Calculated properties

crystal; symmetry; case; functional; remark; result
OH adsorbed on hydroxylated anatase TiO2(001), with 4.7 terminal OH per nm²; -; coverage 0.78 per nm², intact; rev-vdW-DF2//r2SCAN+rVV10; "not checked against measurements; the real surface's reconstruction is left out"; binding energy to the surface (negative if bound) -0.97 eV
isolated Sr atom on a suspended pristine 1H-MoS2 monolayer; -; -; RPBE on r2SCAN+rVV10 geometries; the same calculation in r2SCAN+rVV10 missed its lab check; "binding strength at the deepest site, measured from the isolated atom (positive if bound) 0.54 eV; transition-state energy for penetration relative to the free atom 6.40 eV"
ZnGaInO4; P2/m, monoclinic; complex of magnesium substituting for zinc and a missing zinc atom, Ga and Zn ordered in rows, charge -1, spin 1/2, about C1 symmetry, nucleus: Ga with 5 O at 1.87 to 2.15 Å, 1.89 Å from the atom with the most spin; DD-PBE0 on HSE06 geometries; this charge is never the stable one; "nuclear quadrupole coupling constant (NQCC) of gallium-69 -11.6 MHz; integrated spin magnetization in the atom's Voronoi volume -0.009 electrons"
AlMe2Cl adsorbed on GaN(0001), with OH on three in four of the top Ga atoms and H2O on the rest; -; not dissociated, surface concentration 0.95E14 cm-2; ωB97M-V//r2SCAN+rVV10; "not checked against measurements; the slab has an unscreened polarization field; counts from the monomer, though the vapour can be largely dimers; the surface is metastable, as it has a lower form"; binding energy to the surface (negative if bound) -1.67 eV